First-principles data

Calculations on the (Mg(Si) + S(O)) complex in α-quartz SiO2 (charge 0) with r²SCAN (remark: such values missed their lab check) yield an O 1s initial-state CLS (binding-energy scale, perfect-crystal reference) of one atom at a distance of 1.2 Å from the defect centre of 1.52 eV, an O 1s initial-state CLS (binding-energy scale, perfect-crystal reference) of one atom at a distance of 1.9 Å from the defect centre of -2.21 eV, an O 1s initial-state CLS (binding-energy scale, perfect-crystal reference) of one atom at a distance of 2.2 Å from the defect centre of -2.20 eV, a Si 2p initial-state CLS (binding-energy scale, perfect-crystal reference) of one atom at a distance of 2.8 Å from the defect centre of 0.52 eV, a Si 2p initial-state CLS (binding-energy scale, perfect-crystal reference) of one atom at a distance of 3.0 Å from the defect centre of 0.23 eV and a Si 2p initial-state CLS (binding-energy scale, perfect-crystal reference) of one atom at a distance of 3.1 Å from the defect centre of -1.04 eV.
With r²SCAN, we obtain for Rh on Hf's site in monoclinic HfO2 in P21/c (charge -3) (remark: such values missed their lab check) an initial-state O 1s BE shift vs. pristine bulk (one atom at 3.1 Å from the defect center, highest-valued of 3 distinct environments there) of -0.60 eV, an O 1s binding energy shift from the defect-free crystal in the initial-state approximation, for one atom 3.2 Å from the defect centre (lower value of 2 site types at this distance) of -1.34 eV, an initial-state ΔEB(O 1s) w.r.t. perfect crystal (one atom at r = 3.2 Å from defect center, higher-valued of 2 site types at this r) of -0.51 eV and an O 1s initial-state CLS (binding-energy scale, perfect-crystal reference) of one atom at a distance of 3.6 Å from the defect centre of -0.53 eV.
With r²SCAN, we obtain for the (Si(Zr) + H(i)) complex in monoclinic ZrO2 in P21/c (charge -1) (remark: such values missed their lab check) an O 1s initial-state CLS (binding-energy scale, perfect-crystal reference) of one atom at a distance of 3.7 Å from the defect centre of -0.29 eV, an O 1s initial-state CLS (binding-energy scale, perfect-crystal reference) of one atom at a distance of 3.8 Å from the defect centre of -0.05 eV and an O 1s initial-state CLS (binding-energy scale, perfect-crystal reference) of one atom at a distance of 4.4 Å from the defect centre of -0.40 eV.